hexagonal diamond Si by EDIP (force field) → polycrystalline transverse sound velocity 5.260 km s⁻¹, Debye characteristic temperature from elastic data 639.2 K [measured: Si (Fd-3m): transverse speed of sound = 5.5 km/s; Si (diamond, Fd-3m): Debye temperature = 640 K (300 K)]
cubic AlP in F-43m, in the unit cell of AlAs by DFT-r2SCAN (remark: without LO-TO splitting) → highest-frequency Γ mode without LO–TO splitting 385 1/cm [measured: unstrained AlP (zincblende, F-43m): zone-centre TO phonon = 440.5 cm⁻¹ (300 K)]
BaYCu2O5 in P4/mmm, -1.5% biaxial strain in the (001) plane by DFT-PBE (remark: doubtful) → energy relative to the unstrained structure 6.170 meV atom⁻¹
cubic InAuPdBi in F-43m by PET-OMat-S (machine-learned potential) → heat of formation 0.03 eV/atom
In6Sb5N in P31m, -3.6% biaxial strain in the (0001) plane by DFT-r2SCAN → lattice strain Δd/d0 of the (0001) planes 1.992 %
rhombohedral Cd₂AsI in R3m by PBE+D3(BJ) (remark: without LO-TO splitting) → highest-frequency Γ mode without LO–TO splitting 207 1/cm
monoclinic PtCo₃GeSi₃ in Pm, +2.4% equibiaxial strain in (001), other strain components zero by DFT-PBE → DOS at EF 0.380 states/eV per atom, energy relative to the unstrained structure 18.22 meV atom⁻¹, direction-averaged in-plane stress σip (positive for tension) 8.793 GPa
TiTaS₂Te₂, two-dimensional structure, biaxial strain ε∥ = +1% by DFT (LDA) → density of states within about 0.2 eV of the Fermi energy 0.600 states/eV per atom, energy relative to the unstrained structure 1.712 meV atom⁻¹, avg. in-plane σ2D (tension > 0) 0.868 N/m
orthorhombic NiCu₄Al₇ in Pmmm by MACE-MPA-0 (machine-learned potential) → heat of formation -0.14 eV/atom
cubic BaFCl in F-43m, in the unit cell of SrFCl by DFT (LDA) → average nearest-neighbor distance 2.748 Å, ⟨d⟩ from the Ba site to its 8 NNs 2.748 Å
orthorhombic BeZnSeTe in Pmm2, ε_biax = +1.2% in the (100) plane by PBE+D3(BJ) → longest Se bond length in the first coordination shell 2.441 Å, lattice strain Δd/d0 of the (100) planes -0.247 %
trigonal TiS₂ in P-3m1 by DFT-r2SCAN → density of states within about 0.2 eV of the Fermi energy 0.102 states/eV per atom
NaCl-type RbI by PBE+D3(BJ) → theoretical smallest direct gap 3.869 eV [measured: band gap = 6.3 eV (NaCl structure)]
ordered In₀.₅Ga₀.₅O, two-dimensional structure by DFT-PBE (remark: doubtful) → valence band maximum below the vacuum level 7.31 eV
cubic GeSe by rev-vdW-DF2 → unit cell dimension a 5.639 Å, ρ 5.617 g/cm3, average nearest-neighbor distance 2.819 Å, minimum Ge–neighbor distance d_min 2.819 Å [measured: a = 5.73 Å (high-temperature cubic B1); GeSe (orthorhombic, Pnma): density = 5.56 g/cm³]
monoclinic MnFeCo₂Ni₄ in C2/m, -3.6% strain along the [001] axis, no transverse cell relaxation by DFT-PBE → net magnetic moment μ 1.25 Bohr magnetons per atom
cubic CsBiO₃ in Pm-3m, under uniaxial strain of -2.4% in the [001] direction by DFT-PBEsol → average volume per atom 16.1 Å^3/atom
NbNi3 in Pmmn, +1.5% biaxial strain in the (001) plane, other dimensions held by DFT-PBE → density of states within about 0.2 eV of the Fermi energy 0.670 states/eV per atom
trigonal Zn₆S₅Te in P3m1 by Stillinger-Weber (force field) → C44 24.24 GPa
rhombohedral ScInGa₂O₆ in R3 by DFT (LDA) (remark: doubtful: it includes the strain energy of another functional's geometry) → heat of formation -2.46 eV/atom
HfGeTi2O8 in Pmm2, +1.5% shear strain between [010] and [001] by PBE+D3(BJ) → hole effective mass (harmonic mean over directions) 2.337 m_0, energy relative to the unstrained structure 0.173 meV atom⁻¹, shear stress τ 0.296 GPa
rhombohedral ordered In₀.₅Ga₀.₅P₀.₅Sb₀.₅ in R3m, under uniaxial strain of +2.25% in the [0001] direction by DFT (LDA) → theoretical Eg 0.00 eV
rhombohedral YScIn₂N₄ in R-3m, R-3m configuration, 33% heteroatomic pairs by DFT-r2SCAN (remark: doubtful: it includes the strain energy of another functional's geometry) → energy relative to the R3m ordering 0.193 meV atom⁻¹
cubic TaRuCoNi in F-43m by DFT-PBEsol → ρ 12.64 g/cm3, average nearest-neighbor distance 2.574 Å, unit cell dimension a 5.943 Å, ⟨d⟩ from the Ta site to its 8 NNs 2.574 Å